DFT results

r2SCAN predicts that C16H11N3 [P-1] (remark: doubtful) has a me* of 7.02 m_0.
LAK gives Sc2ZrPd [P4/mmm] (+0.5% isotropic strain within the (001) plane) (remark: doubtful: the average over energy may be far from the value at the Fermi level itself, and can even change the other way) an electronic DOS in a window of about ±0.2 eV centered on the Fermi energy of 1.042 states/eV per atom.